Simulation summary

Mg3B5C (P-62m) / r2SCAN meta-GGA / r2SCAN Fermi-surface spread of the superconducting gap Δk, including any spin-orbit correction: 282 % / defect-free London length λL calculated with r2SCAN, including the spin-orbit correction if any: 42 nm / intrinsic coherence length ξ0 (r²SCAN, SOC-corrected where applicable): 581 nm / λ × mean-squared phonon energy from r2SCAN (SOC correction included, if any): 2376 meV² / Allen-Dynes logarithmic average frequency ωln (r2SCAN, any SOC correction included): 67.7 meV
Chevrel-phase Mo3S4 / r2SCAN meta-GGA / r2SCAN Fermi-surface spread of the superconducting gap Δk, including any spin-orbit correction: 18 % / defect-free London length λL calculated with r2SCAN, including the spin-orbit correction if any: 181 nm / intrinsic coherence length ξ0 (r²SCAN, SOC-corrected where applicable): 6 nm / λ × mean-squared phonon energy from r2SCAN (SOC correction included, if any): 555 meV² / Allen-Dynes logarithmic average frequency ωln (r2SCAN, any SOC correction included): 15.3 meV
ordered Zr0.75Ti0.25N (C2/m) / r2SCAN meta-GGA / r2SCAN Fermi-surface spread of the superconducting gap Δk, including any spin-orbit correction: 41 % / clean-limit London penetration depth: 36 nm / intrinsic coherence length ξ0 (r²SCAN, SOC-corrected where applicable): 47 nm / λ × mean-squared phonon energy from r2SCAN (SOC correction included, if any): 1119 meV² / Allen-Dynes logarithmic average frequency ωln (r2SCAN, any SOC correction included): 28.0 meV
Ti3NbN4 (P63/mmc) / r2SCAN meta-GGA / r2SCAN Fermi-surface spread of the superconducting gap Δk, including any spin-orbit correction: 43 % / defect-free London length λL calculated with r2SCAN, including the spin-orbit correction if any: 63 nm / intrinsic coherence length ξ0 (r²SCAN, SOC-corrected where applicable): 15 nm / λ × mean-squared phonon energy from r2SCAN (SOC correction included, if any): 1484 meV² / Allen-Dynes logarithmic average frequency ωln (r2SCAN, any SOC correction included): 32.7 meV
V4SiC3 (P63/mmc) / r2SCAN meta-GGA / r2SCAN Fermi-surface spread of the superconducting gap Δk, including any spin-orbit correction: 68 % / defect-free London length λL calculated with r2SCAN, including the spin-orbit correction if any: 70 nm / intrinsic coherence length ξ0 (r²SCAN, SOC-corrected where applicable): 17 nm / λ × mean-squared phonon energy from r2SCAN (SOC correction included, if any): 1407 meV² / logarithmic average phonon frequency ω_log: 31.7 meV
C40 NbGe2 / r2SCAN meta-GGA / r2SCAN Fermi-surface spread of the superconducting gap Δk, including any spin-orbit correction: 21 % / defect-free London length λL calculated with r2SCAN, including the spin-orbit correction if any: 76 nm / clean-limit coherence length: 39 nm / λ × mean-squared phonon energy from r2SCAN (SOC correction included, if any): 346 meV² / Allen-Dynes logarithmic average frequency ωln (r2SCAN, any SOC correction included): 20.0 meV
TlPb (P63/mmc), spin-orbit: if heavy / Eliashberg theory (on r2SCAN's linear response, with PBEsol's spin-orbit correction) / r2SCAN Fermi-surface spread of the superconducting gap Δk, including any spin-orbit correction: 19 %